- Si dangling bond (backed by two N and one O) with added S near the interface of SiO2 on Si3N4, 0.7 Å into the a-Si$_{3}$N$_{4}$ from interface 2: HSE06 hybrid DFT (remark: one site in one model; the site was built around H, so may be tight; a lower structure may be missing; not checked against measurements) passivation reaction energy with bulk orthorhombic S$_{8}$ as atom reservoir (exothermic if negative), Fermi level at midgap of amorphous Si$_{3}$N$_{4}$ -0.69 eV, ΔE for passivation by H$_{2}$S with H$_{2}$ released, negative if exothermic, E$_{F}$ at mid-gap of a-Si$_{3}$N$_{4}$ -0.26 eV
- gas-phase dissociation ScCl2(OSiMe3)⁻ → ScCl(OSiMe3)⁻ + Cl: ωB97M-V//ωB97X-D3(BJ) (remark: not checked against measurements) reaction energy for dissociation at 0 K 5.50 eV
- N substituting for Si, plus added H, near the SiO$_{2}$/Si(001) interface in structural model 2, 0.8 Å into the a-SiO$_{2}$ from interface 1: HSE06 hybrid DFT (remark: one site in one model; includes a wider rearrangement of the stack; its depth differs with its charge; not checked against measurements) binding energy E$_{b}$ referenced to an isolated H atom, positive for a bound state, with the defect charge unchanged at 0 5.07 eV, binding energy relative to an isolated H atom with the Fermi level at the Si conduction band minimum (positive = bound) 4.04 eV
- V_Ga near the Al$_{2}$O$_{3}$/In$_{0.5}$Ga$_{0.5}$As(110) interface, depth 5.0 Å into In$_{0.5}$Ga$_{0.5}$As from interface 1 (top In$_{0.5}$Ga$_{0.5}$As(110)/Al$_{2}$O$_{3}$ interface), bonded to 4 As: TASK (remark: one site in one model; includes a wider rearrangement of the stack; not converged with the cell's size; the same calculation in HSE06 missed its lab check) U_eff (q = -2) 0.17 eV
- Ga-Zn-O in the amorphous phase (Ga:Zn at. ratio 1:1), Zn atom (neighbours O at 1.91, 1.94 and 2.03 Å; H at 1.64 Å; nearest metal Zn at 2.99 Å; 1.64 Å from the defect) at an O vacancy with one H 4.0 Å away (charge -1; as H on metal; the missing O was bonded to 2 Ga and 2 Zn; the metals nearest to the vacant site are Ga at 1.3 Å, Zn at 1.8 Å, Zn at 2.1 Å, Zn at 3.2 Å and Zn at 3.4 Å): LAK on r2SCAN geometries (remark: such values missed their lab check; a learned potential made the glass; metals trap two of the electrons) C_Q(⁶⁷Zn) 16.7 MHz, quadrupole asymmetry parameter η 0.81
- SiGe (F-43m) with Pb on 1.56% of the Ge sites (3.7×10²⁰ cm⁻³), ordered alloy, periodic array of neutral dopants, at the undoped r2SCAN lattice, no spin-orbit coupling: r2SCAN meta-GGA (remark: not checked against measurements) v$_{doped}$/v$_{undoped}$ (conduction band velocity, supercell folding corrected, at the filling level for one electron per dopant) 1, spectral weight of the unfolded conduction band at the level corresponding to one electron per dopant 98 %, projection of the conduction band onto Pb atoms at the Fermi energy for one electron per dopant atom 1.1 %, CB weight on replaced host atom (undoped, at E$_{F}$ for n = N$_{dopant}$) 0.8 %
- SiH$_{2}$I$_{2}$ adsorbed on Si-terminated Mo$_{3}$Si(110) precovered with 5.9 I per nm², surface cell area 1.35 nm²: rev-vdW-DF2 (remark: this method missed its lab check on clean surfaces; an adsorbed state may be short-lived; it may split as it lands; it binds differently on the clean surface) ΔΔE_ads vs. clean surface (positive = weaker binding) 1.48 eV
- low quartz (SiO$_{2}$), Sn substituting for Si complexed with interstitial H (Sn$_\text{Si}$–H$_\text{i}$), lowest-energy structure taken separately for each charge: HSE06 hybrid DFT (remark: depends on the cell's size; not checked against measurements) formation energy change ΔE$_{form}$ at the VBM for defect charge -1 and a -1.5% hydrostatic change in cell volume 143 meV, formation energy change ΔE$_{form}$ at the VBM for defect charge -1 and a +1.5% hydrostatic change in cell volume -141 meV, formation enthalpy change of the defect in charge state -1 with -2% equibiaxial strain in the (001) plane, Fermi energy at the valence-band edge 331 meV, formation enthalpy change of the defect in charge state -1 with +2% equibiaxial strain in the (001) plane, Fermi energy at the valence-band edge -335 meV, ΔE$_{form}$ (-1% strain, uniaxial stress ∥ [100], q = -1, E$_{F}$ at VBM, most stable orientation) 42 meV, ΔE$_{form}$ (+1% strain, uniaxial stress ∥ [100], q = -1, E$_{F}$ at VBM, most stable orientation) -104 meV
- reaction Ru(acac)2* → Ru(acac)* + acac* on Al-terminated RuAl(100) precovered with 7.4 Al per nm², 1.61 nm² cell, acac: acetylacetonate: harmonic transition-state theory on rev-vdW-DF2 (remark: this method missed its lab check on clean surfaces' barriers) base-10 logarithm of the forward reaction rate constant in s⁻¹ at 200 °C 9.8, base-10 logarithm of the forward reaction rate constant in s⁻¹ at 300 °C 10.6, base-10 logarithm of the forward reaction rate constant in s⁻¹ at 400 °C 11.1
- HfO$_{2}$, tetragonal, S.G. P42/nmc, cation sites 6.25% Al and 3.12% W, cell and ions relaxed to zero stress, single Hf$_{29}$Al$_{2}$WO$_{64}$ SQS cell: DFT-LDA (remark: not checked against measurements; the tetragonal cell is distorted, and is tetragonal only on average) computed E$_{g}$ (counting any defect levels) 2.8 eV
- O4 Si1 Zr1 (space group #141), P substituting for Si complexed with a Zr vacancy (PSi–VZr), charge 0, spin 1/2, about C1 symmetry, nucleus: P with 4 O at 1.50 to 1.57 Å, part of the defect, 3.28 Å from the atom with the most spin: HSE06 hybrid DFT (remark: this charge is never the stable one) Voronoi spin population of the atom 0.000 electrons
- Si2 Ti1 (space group #70), freestanding (111) thin film (t = 1.24 nm), a the shortest and c the longest lattice parameter, 20-atomic-layer film, Si-terminated top and bottom by a cut 0.28 Å above the next Si layer, F coverage of 4.4 atoms/nm² as an ordered layer on the top face, temperature 300 K, transport direction [1$\bar{1}$0]: RPBE on rescaled r2SCAN geometries (remark: not checked against measurements) conductance per unit width in the ballistic limit 6.75 G₀/nm, Sharvin conductance per unit cross section G$_{Sh}$/A 0.418 ×10¹⁵ S/m², bulk-normalized ballistic conductance per area 0.681, (σ/τ)/(σ/τ)_bulk at equal constant τ 0.300
- amorphous In-Ga oxide (In:Ga = 3:1), O atom (bonded to 2 In and 1 Ga at 1.86 to 2.12 Å), defect-free, quenched sample 7: HSE06 on r2SCAN geometries (remark: such values missed their lab check; a learned potential made the glass) ¹⁷O NMR quadrupolar coupling parameter C_Q 6.70 MHz
- Si-O acid hydrolysis step in wet etching of Ti silicate with aqueous H$_{3}$O⁺ (cluster model SiF$_{3}$-OTi(OH)$_{3}$), associative pathway, 3 additional explicit waters, etchant concentration 1 mol/L: LC-ωPBE-D3(BJ)/SMD//B3LYP-D4 (remark: this method missed its lab check; includes the metal's uptake of water; the metal may hold too few waters; forms with a further bridge, which can be much lower, were left out) ΔG$_{RC}$ relative to isolated reactants (T = 25 °C) 3.5 kJ mol⁻¹, ΔG$_{TS1}$ relative to the sum of the isolated reactants (Si–O bond making, T = 25 °C) 28.2 kJ mol⁻¹, ΔG of the first intermediate (adduct) vs. separated reactants at 25 °C 17.0 kJ mol⁻¹, relative Gibbs energy of TS2 (hydrogen transfer, 25 °C, separated reactants as zero) 18.9 kJ mol⁻¹, ΔG(IM2) relative to isolated reactants (adduct, T = 25 °C) 11.3 kJ mol⁻¹, TS3 free energy vs. free reactants (Si-O bond rupture, 25 °C) 37.4 kJ mol⁻¹
- reaction ZrCp2Cl2* + Al(C2H5)2* → ZrCp2Cl* + Al(C2H5)2Cl* on Al-terminated D023-ZrAl3(110): harmonic transition-state theory on rev-vdW-DF2 (remark: this method missed its lab check on barriers; only an estimate, as no saddle converged; a reactant or product has no intact minimum) log10 of the reverse rate coefficient in s⁻¹ per surface site at 300 °C, for unit coverages of the reacting species 2.6
- rearranged form of fluorinated hexagonal La2O3(0001), with F, after adsorbing 5.0 HF per nm², removal of one surface atom as LaF3(g), 1.20 nm² cell: RPBE//r2SCAN+rVV10 (remark: not checked against measurements; a rebuilt layer, which a real surface needn't reach; an upper bound) ΔE$_{removal}$ at the most favorable site found, with any ligands drawn from the surface 2.38 eV